Calculated properties

compound, symmetry, case, functional, theoretical Eg [eV]
CaAgGe2, -, "slab model of the (010) surface, about 8 Å thick (on the ordered crystal's own axes), with Au for the outermost Ag", HISS, 0.00
SnSeTe, C2/m, -, hybrid DFT (HSE06), 0.00
YNbIr2Sb2, Pmn21, -, sX-LDA, 0.87
HfNb2MoC4, C2/m, "(010) surface, 7.9 Å film", DFT (r2SCAN), 0.00
Sc2Pd2Pb, P4/mbm, -, HSEsol+SOC, 0.00
LaNi2Al5, Immm, "(010) facet, 7.0 Å film", DFT (PBEsol), 0.00
TaPd2Zn, P4/mmm, "(110) facet, 4.0 Å film", r²SCAN+SOC, 0.00
NaLiWO4, R3, -, hybrid DFT (HSE06), 6.55
Na4InBr5, I4/m, "(110) facet, 13.5 Å film", hybrid DFT (HSE06), 3.41
Sr2HfBiO6, P2_1/c, "(010) facet, 11.9 Å film", WC, 1.35
dichromium carbide, R-3m, "(11-20) facet, 4.1 Å film", hybrid DFT (HSE06), 0.00
MgIrP, P21/c, -, DFT (PBEsol), 0.00
SrNiAs2, Cmcm, -, rMS-RPBEl, 0.00
Ti2MoGe2, P4/mbm, -, DFT (PBEsol), 0.00
NbMn2, P63/mmc, "(10-10) surface, 8.2 Å film", DFT (PBEsol), 0.00
Sr3AsSb, Pmmn, "(100) surface, 9.5 Å film", hybrid DFT (HSE06), 0.84